PBE+D3(BJ) gives In₂SSe₂ (space group P3m1) (at p = 3 GPa) a volumetric strain of -6.995 %. DFT-PBE predicts that ordered PbS₀.₂₅Se₀.₅Te₀.₂₅ (space group R3m) (+1% (0001) biaxial strain, out-of-plane dimension fixed) has an average distance from each atom to its closest neighbor of 3.115 Å, a min. Se–1NN distance of 3.119 Å and a longest Se bond length in the first coordination shell of 3.144 Å. AM05 gives carborundum (SiC) (space group Cm) a density of states N(E) averaged over approximately EF ± 0.2 eV of 0.172 states/eV per atom. DFT-r2SCAN predicts that the zinc indium aluminum oxide ZnInAlO₄ (space group Imma) (uniaxially strained by -3% along [010]) has a me* of 0.28 m₀. DFT-PBE predicts that a nanosheet of ordered InCl₀.₅Br₀.₅ (in-plane εxx = εyy = +3%) has a me* of 0.37 m₀. RPBE gives Ga₂NP (space group P3m1) a volume of 16.9 Å³/atom. DFT-PBEsol predicts that LaNi2P2 (space group I4/mmm) (-1% uniaxial strain along [110]) has a density of states N(E) averaged over approximately EF ± 0.2 eV of 0.387 states/eV per atom. DFT-PBEsol predicts that the platinum cobalt silicide PtCoSi₄ (space group R3̄m) (at p = 10 GPa) has a volume of 13.4 Å³/atom.